Computed values

ionization of [Ta(C2O4)(OH)3(H2O)] in water to its conjugate base [Ta(C2O4)(OH)4]⁻ and H⁺, ligand, in any protonation state: oxalate
functional: ωB97M-V/SMD//B3LYP-D4 with 12 explicit outer waters
remark: this method missed its lab check; the method's mean absolute error on like measurements is 1.6 log units
pKa at 25 °C: -0.3
standard Gibbs energy of reaction at 25 °C: -1.7 kJ/mol

β-gallium(III) oxide, Li_Ga–N_O, minimum-energy configuration at every charge state
functional: hybrid DFT (HSE06)
remark: the supercell may bias an open shell's anisotropy; not checked against measurements
slope of the formation energy with tensile biaxial strain in the (001) plane (charge +1, Fermi level at the valence band top): -82 meV/%
slope of the formation energy with tensile strain under uniaxial stress along [100] (charge +1, Fermi level at the valence band top): -30 meV/%

diamond cubic silicon, Cu_Si center, charge +1, spin 1, about C3v symmetry, nucleus: Cu with 4 Si at 2.35 to 2.42 Å, part of the defect and with the most spin
functional: hybrid DFT (HSE06)
remark: transition-metal guests' couplings missed their lab check; the ground state is unsure; the orbital term is left out, and may be large
axial ⁶³Cu hyperfine coupling b (A∥ = a + 2b): -31.4 MHz

hafnium monocarbide (Fm-3m), vacancy-assisted Cu migration, replacing carbon, with a carbon-site vacancy as its partner
functional: PBEsol on r2SCAN geometries
remark: the same calculation in r2SCAN missed its lab check
activation energy of diffusion at a fixed vacancy concentration: 3.19 eV

one Li atom adsorbed on suspended graphene with an SW(55-77) defect
functional: HSE06+rVV10 on r2SCAN+rVV10 geometries
remark: the same calculation in r2SCAN+rVV10 missed its lab check
binding energy (at its deepest site, against the free atom, positive if bound): 1.72 eV
energy relative to the free atom (at the transition state for passing through): 1.69 eV
energy relative to an adatom on the pristine sheet (at its deepest site): -0.39 eV
energy relative to an adatom on the pristine sheet (at the transition state for passing through): 3.01 eV

gas-phase dissociative ionization e⁻ + ZrCl(OEt) → Zr(OEt)⁺ + Cl + 2 e⁻
functional: r2SCAN-D4//ωB97X-D3(BJ)
remark: not checked against measurements; a ground state's spin is unsure
thermochemical threshold energy at 0 K: 11.06 eV

beta-Si3N4 (P63/m), Ir on Si's site, net spin 1 μB at charge -2 and 0 μB at charge -3, in a metastable form at charge -2
functional: HISS + one-dimensional multiphonon theory with HSE06 coupling
remark: the spin is unsure; one vibration describes it poorly; the repulsion is overstated; depends on where the coupling is taken; such values missed their lab check badly, and real capture can be far faster
direct multiphonon capture cross-section at 300 K (electron capture at charge -2): 7.8e-21 cm²

gaseous Zr(GeH3)Cl3⁺, doublet, cation of: trichloro(germyl)zirconium
functional: ωB97X-D3(BJ)
zero-point energy: 0.719 eV
lowest harmonic wavenumber: 39 cm-1
highest harmonic wavenumber: 2291 cm-1

gas-phase ion-pair dissociation e⁻ + TaCl3I → TaCl3⁺ + I⁻ + e⁻
functional: B2GP-PLYP-D3(BJ)//ωB97X-D3(BJ)
remark: not checked against measurements
thermochemical threshold energy at 0 K: 7.68 eV

platinum dialuminide (Fm-3m), Cl_i migration
functional: PBEsol + harmonic transition-state theory on rescaled r2SCAN geometries and vibrations
remark: not checked against measurements; a lower, broken-up form of the interstitial isn't counted; an unconverged hop may be higher; the barrier differs much at the rougher settings that chose the path; most of the impurity would be trapped at vacancies, so a measured diffusivity would be lower
log10 of the diffusivity in m²/s (100 °C): -12.8
log10 of the diffusivity in m²/s (400 °C): -10.5
log10 of the diffusivity in m²/s (800 °C): -9.5
activation energy of diffusion (Arrhenius slope at 400 °C): 0.37 eV
log10 of the diffusion prefactor D0 in m²/s (400 °C): -7.8

aqueous conversion of [In(C2H7NO)(H2O)4]³⁺ (octahedral, singlet, ligand bound by 1 alcohol OH and 1 amine N, protonated at coordinated alcohol O) to [In(C2H8NO)(OH)(H2O)4]³⁺ (octahedral, singlet, ligand bound by 1 alcohol OH, protonated at amine N and coordinated alcohol O), balanced by liquid water; ligand, in any protonation state: ethanolamine
functional: r2SCAN-D4/SMD//B3LYP-D4 with no outer waters
remark: not checked against measurements
standard Gibbs energy change at 25 °C: -1.1 kJ/mol

reaction BH3* + Cl* → BH2* + HCl* on the Rh(111) surface
functional: RPBE//rev-vdW-DF2
remark: probably too high; only an estimate, as no saddle converged
activation barrier from the separately adsorbed reactants: 1.25 eV

elementary step SiFCH3* + * → CH3* + SiF* on Si-terminated TiSi2(111) in the C54 phase
functional: rev-vdW-DF2
remark: the surface itself rearranges
C-Si distance in the transition state (breaking bond): 2.25 Å
magnitude of the transition state's imaginary frequency (rigid slab): 209 cm-1
net Bader charge on the adsorbate in the transition state: -0.44 e
zero-point correction to the forward barrier: -0.03 eV

the gas-phase dissociative electron attachment e⁻ + SiHClBr2 → SiClBr2⁻ + H
functional: CCSD(T)//ωB97X-D3(BJ)
remark: not checked against measurements
thermochemical threshold energy at 0 K: 0.75 eV

interstitial nitrogen at the coincidence boundary between NiAl(110) and the Si-terminated (111) surface of 3C-SiC, 1 solute per 1.16 nm², 10:14 surface unit cell match, twist angle 10.9°, SiC strain 1.4% and -0.6%
functional: DFT (r2SCAN)
remark: not checked against measurements; an idealized interface, with no sites tried inside the SiC
segregation energy from an interstitial site in bulk NiAl (negative if bound) (most stable site): -2.93 eV

CH3CH2C(O)CCHC(a) → CH3CHC(O)CCHC(a) + H(a) on the Mo(110) facet
functional: harmonic transition-state theory on r2SCAN+rVV10//rev-vdW-DF2
remark: the same calculation in rev-vdW-DF2 missed its lab check on barriers
log10 of the forward rate constant in s⁻¹ (200 °C): 6.2
log10 of the forward rate constant in s⁻¹ (300 °C): 7.3
log10 of the forward rate constant in s⁻¹ (400 °C): 8.1
log10 of the backward rate constant in s⁻¹ (300 °C, per site at unit coverages): 4.8

a-SiO2 slab with 4.1 surface OH per nm², tricarbonyl(1,3-cyclohexadiene)ruthenium adsorbed on a full inhibitor layer of butylphosphonic acid (bound by BuPO3H2 + OH* → PC4H10O3* + H2O; 3.4 per nm²), less one molecule per cell,, 1.45 nm² supercell
functional: r2SCAN+rVV10
remark: not checked against measurements; one patch of a glass that a learned potential made; the slab has a lower form
molecular adsorption energy (negative if bound): -0.84 eV

C1 (CaF2-type) NiSi2 with Cl substituted on Ni sites at the Σ11 (113)[1-10] symmetric tilt grain boundary, one solute per 0.72 nm² of boundary area
functional: DFT (r2SCAN)
remark: not checked against measurements
Rice-Wang change in the work of separation per solute atom (negative if embrittling) (solute left where the cleavage finds it): -3.23 eV
change in the work of separation per area (solute left where the cleavage finds it): -0.72 J/m²
free-surface segregation energy from a substitutional site in bulk NiSi2 (negative if bound) (solute left where the cleavage finds it): -5.84 eV

Al(C2H5)3Cl* + Ta(CH3)3Cl* → Ta(C2H5)(CH3)3Cl* + Al(C2H5)2Cl* step on the (110) surface of Al3Ta with Al termination
functional: rev-vdW-DF2
remark: the barrier may be too low, as DFT didn't follow the whole path; a much lower path may exist; an earlier saddle may be higher
Al-C distance in the transition state (breaking bond): 3.04 Å
C-Ta distance in the transition state (forming bond): 2.91 Å
magnitude of the transition state's imaginary frequency (rigid slab): 86 cm-1
net Bader charge on the adsorbate in the transition state: -2.09 e
zero-point correction to the forward barrier: 0.07 eV

dissociative electron attachment to gas-phase CoF(OH) forming OH⁻ and CoF
functional: r2SCAN-D4//ωB97X-D3(BJ)
remark: not checked against measurements; a ground state's spin is unsure
thermochemical threshold energy at 0 K: 2.70 eV

single Pt atom on unsupported graphene with one V_C point defect
functional: r2SCAN+rVV10
remark: not checked against measurements; leaving the opening costs more
barrier to pass through the sheet from where it lands: 3.18 eV

gas-phase dissociation GeCl3(OEt) → GeCl2(OEt) + Cl
functional: B2GP-PLYP-D3(BJ)//ωB97X-D3(BJ)
remark: not checked against measurements
bond dissociation energy at 0 K: 3.87 eV

monoclinic zirconium dioxide (P21/c), Cl_i center
functional: DD-RSH-CAM
distance from the Cl atom to its nearest neighbour, O (charge +3): 1.78 Å
distance from the Cl atom to its nearest neighbour, O (charge +1): 1.83 Å
distance from the Cl atom to its nearest neighbour, O (charge 0): 2.17 Å
distance from the Cl atom to its nearest neighbour, O (charge -1): 2.46 Å

adlayer of HfCp on Si-terminated HfSi(210) (axes b < c < a), surface cell area 1.07 nm²
functional: r2SCAN+rVV10//rev-vdW-DF2
remark: not checked against measurements
mean formation energy per adsorbate (0.9 per nm², against Hf(s), CH4(g) and H2(g)): 5.02 eV
mean formation energy per adsorbate (2.8 per nm², against Hf(s), CH4(g) and H2(g)): 4.86 eV
mean formation energy per adsorbate (3.7 per nm², against Hf(s), CH4(g) and H2(g)): 4.84 eV
mean formation energy per adsorbate (4.7 per nm², against Hf(s), CH4(g) and H2(g)): 5.17 eV